Calculated properties

Compound	Symmetry	System	Functional	Remark	Result
CF adsorbed on Si(111), with one H on each top Si atom	-	coverage 0.87 per nm², reacted: CHF (with H from the surface, on Si)	r2SCAN+rVV10	-	nonlocal dispersion term of the adsorption energy -0.11 eV
Mo	Im-3m	Cu-Cl pair (Cu on Mo's site and Cl on Mo's site), 108-site supercell, 2.60 Å apart, on lattice sites 2.73 Å apart, sharing 1 host neighbour	PBEsol on rescaled r2SCAN geometries	the same calculation in r2SCAN missed its lab check on indium's pairs in Cu and Ag	binding energy (positive if they attract) 0.122 eV
amorphous SiO2 with 4.1 OH per nm²	-	reaction O-H* + O-Ni(iPr-amd)* → (O)2Ni* + HiPr-amd (later ligand exchange; following O-H* + Ni(iPr-amd)2 → O-Ni(iPr-amd)* + HiPr-amd; the grafted Ni is bonded to one O of the surface; iPr-amd = N,N'-diisopropylacetamidinato), 1.45 nm² cell	transition-state theory on rev-vdW-DF2//r2SCAN+rVV10	r2SCAN+rVV10 missed its lab check on barriers; may be largely strain; one patch of a glass that a learned potential made; the products lie above the transition state	log10 of the rate constant of crossing the barrier in s⁻¹ (100 °C) 6.8; log10 of the rate constant of crossing the barrier in s⁻¹ (200 °C) 8.1; log10 of the rate constant of crossing the barrier in s⁻¹ (300 °C) 8.9; log10 of the rate constant of crossing the barrier in s⁻¹ (400 °C) 9.4
the aqueous cleavage of the Si-Si bond of SiF3-SiH2OH (a cluster model of silicon) by HF2⁻	-	3 further explicit waters, etchant at 1 mol/L, associative path	ωB97M-V/SMD//B3LYP-D4	this method missed its lab check; the change with temperature is unreliable	Gibbs energy barrier at 80 °C (largest rise from the reactants or any minimum reached first) 49.2 kJ/mol; log10 of the Eyring rate per bond in s⁻¹ (80 °C, 1 mol/L of etchant) 5.6
hydroxylated anatase TiO2(001) at a terminal OH coverage of 4.7 nm⁻²	-	surface Ti atom (bonded to 4 O, and to O of the adsorbate; 1.5 Å below the adsorbate-free surface's top heavy atom) beside the adsorbed product of the step OH* + tBuOH → OtBu* + H2O, adsorbate coverage of 0.78 per nm²	HSE06 ΔSCF on r2SCAN+rVV10 geometries	the real surface's full reconstruction is left out; the product may have lower forms; less sure for a transition metal in a compound	core-level Ti 2p3/2 binding-energy shift (relative to the substrate's own line) -0.48 eV
monoclinic hafnium dioxide	P2_1/c, No. 14	Mg–Ta defect pair (Mg(Hf)–Ta(Hf)), charge -2, spin 1/2, about C1 symmetry, nucleus: Hf with 7 O at 2.05 to 2.24 Å, 3.43 Å from the atom with the most spin	DD-PBE0 on HSE06 geometries	hardly checked against measurements for such a metal; the isotropic part lacks core polarization	isotropic ¹⁷⁷Hf hyperfine coupling a 20.6 MHz; axial ¹⁷⁷Hf hyperfine coupling b (A∥ = a + 2b) -0.35 MHz
clean (0001) surface of β-Si3N4	-	O atom (bonded to N, and to Si of the surface) of intact adsorbed N2O, adsorbate coverage of 0.67 per nm²	r2SCAN on r2SCAN+rVV10 geometries	the surface is metastable, as it has a lower form; less sure, as electrons probably drifted into a level that the hole pulls down	Bader charge of O (with the core hole, counting its charge) -0.54 e; adsorbate's gain of Bader electrons with the core hole (which overstates the charge transfer) 0.43
tungsten mononitride	Pm-3m, No. 221	Os on the N site	r2SCAN	not checked against measurements	solution energy (against bulk Os and N2) 3.38 eV
Be and Zr co-doped wurtzite GaN (8.33% and 8.33% of cation sites, respectively)	-	zero stress, one Ga40Be4Zr4N48 SQS supercell, coherent switching path through the planar layered-hexagonal structure	r2SCAN	the same calculation in r2SCAN+rVV10 missed its lab check; real films switch at far lower fields	intrinsic coercive field from the path's steepest slope (forward) 29.5 MV/cm; intrinsic coercive field from the path's steepest slope (backward) 29.9 MV/cm
hydroxylated wurtzite ZnO(0001), with 5.6 bridging OH per nm²	-	reaction O-In(acac)2* + H2O → O-In(OH)(acac)* + Hacac (co-reactant's ligand exchange; following O-H* + In(acac)3 → O-In(acac)2* + Hacac; the grafted In is bonded to one O and one OH of the surface), 1.08 nm² cell	transition-state theory on HSE06-D3(BJ)//r2SCAN+rVV10	r2SCAN+rVV10 missed its lab check on barriers; a lower path may exist; the polar slab has an unscreened field; the products lie above the transition state	log10 of the rate of crossing the barrier in s⁻¹ (from the gas at 1 Torr, per free site, 200 °C) 1.7; log10 of the rate of crossing the barrier in s⁻¹ (from the gas at 1 Torr, per free site, 300 °C) 1.7; log10 of the rate of crossing the barrier in s⁻¹ (from the gas at 1 Torr, per free site, 400 °C) 1.7; log10 of the rate constant of crossing the barrier in s⁻¹ (from an intermediate, 100 °C) -0.2; log10 of the rate constant of crossing the barrier in s⁻¹ (from an intermediate, 200 °C) 2.7; log10 of the rate constant of crossing the barrier in s⁻¹ (from an intermediate, 300 °C) 4.6
reaction Ru(EtCp)2* → Ru(cyclo[C(CHCH3)CHCHCHCH])(EtCp)* + H* on Al-terminated RuAl(100) precovered with 13.6 H per nm²	-	supercell area of 1.61 nm²	rev-vdW-DF2	this method missed its lab check on clean surfaces' barriers	activation barrier from the adsorbed reactant 1.14 eV
substrate-free ultrathin film of anatase-type TiO2 (parent space group I41/amd, (101) orientation, 6 cation layers)	-	2×1 cell, bare faces, 2 samarium in place of titanium and 1 oxygen vacancy per 39 Å² cell, dopants in the middle layers	one-shot HSE06 on r2SCAN+rVV10 orbitals and geometries	not checked against measurements	solution energy (taking up bixbyite Sm2O3 and giving off rutile TiO2) 0.986 eV per Sm